{"compound": "aluminium antimonide (AlSb)", "space_group": "F-43m", "method": "DFT (r2SCAN)", "remark": "signs depend on the cell's orientation", "second-harmonic coefficient (d14) [pm/V]": 63.2}
{"compound": "CaCu2SiS4", "space_group": "I-42m", "method": "DFT (r2SCAN)", "remark": "signs depend on the cell's orientation", "second-harmonic coefficient (d14) [pm/V]": -5.24}
{"compound": "caesium dithionate (Cs2S2O6)", "space_group": "P63mc", "method": "DFT (r2SCAN)", "remark": "signs depend on the cell's orientation", "second-harmonic coefficient (d31) [pm/V]": 0.20, "second-harmonic coefficient (d33) [pm/V]": 0.02}
{"compound": "cadmium tetrahydroborate (Cd(BH4)2)", "space_group": "P42nm", "method": "DFT (r2SCAN)", "remark": "signs depend on the cell's orientation", "second-harmonic coefficient (d33) [pm/V]": 2.33, "second-harmonic coefficient (d31) [pm/V]": -0.28}